Computed values

MnTcO₃ (Pnma) by r2SCAN+U -> density 6.21 g/cc, decomposition energy (negative if stable) 0 meV/atom
BaCu₂O₄ (Cmmm) by r2SCAN+rVV10 -> density 5.08 g/cc, decomposition energy (negative if stable) -58 meV/atom, E_coh 4.57 eV atom⁻¹
K₄BaAs₂ (Pnma) by r2SCAN+rVV10 -> net magnetic moment μ 0.00 μ_B/atom
Ba(SCN)₂ (C2/c) by DFT (r2SCAN) -> density 2.75 g/cc, decomposition energy (negative if stable) 135 meV/atom, E_coh 5.27 eV atom⁻¹
SrCu₂ThTe₄ (P3̄m1) by HSEsol -> computed smallest direct gap 1.06 eV, density 6.67 g/cc, decomposition energy (negative if stable) 70 meV/atom
tolbachite (CuCl2) (C2/m) by DFT (r2SCAN) -> maximum spin polarization of the current over all directions 0.0 %, largest altermagnetic band splitting 0.00 eV, mean altermagnetic band splitting 0.000 eV
FeCo₂Pt (P4/mmm) by DFT (r2SCAN) -> net magnetic moment μ 1.81 μ_B/atom
Li2MnCuP2 (I-42d) by DFT (r2SCAN) -> density 3.61 g/cc, E_coh 3.39 eV atom⁻¹, density of states at the Fermi level 0.243 per eV per atom